Simulation summary

* alpha-quartz SiO2: non-SCC DFTB (tight binding) energy relative to the rutile phase -164.2 meV/atom
* RhO2 (I4_1/amd): DFT (PBE) (remark: doubtful: it includes the strain energy of another functional's geometry) energy relative to the rutile phase 192.5 meV/atom
* ZnF2 (Fm-3m): r2SCAN meta-GGA energy relative to the rutile phase 123.0 meV/atom
* fluorite-type GeO2: MS2 (remark: doubtful: it includes the strain energy of another functional's geometry) energy relative to the rutile phase 710.4 meV/atom
* beta-MgH2 (Pa-3): WC energy relative to the rutile phase 9.69 meV/atom
* MgF2 (Imma), initial structure: C2/m: DFT (PBE) energy relative to the rutile phase 94.20 meV/atom
* TiO2 (Pnma): WC (remark: doubtful: it includes the strain energy of another functional's geometry) energy relative to the rutile phase 36.86 meV/atom
* rutile SnO2 (P42/mnm), started as Pnnm: HSE06 hybrid DFT (remark: doubtful: it includes the strain energy of another functional's geometry) energy relative to the rutile phase -0.06 meV/atom
* RuO2 (Pa-3): revPBE (remark: doubtful: it includes the strain energy of another functional's geometry) energy relative to the rutile phase 91.70 meV/atom